{"formula": "Sr4Ni4Sn2Si3Ge3", "sg": "Cm, monoclinic", "xc": "DFT-HSE06", "remark": "doubtful: it includes the strain energy of another functional's geometry", "ΔH_mix relative to Sr2Ni2SnSi3 (Cm) and Sr2Ni2SnGe3 (Cm) [meV per atom]": 0.017}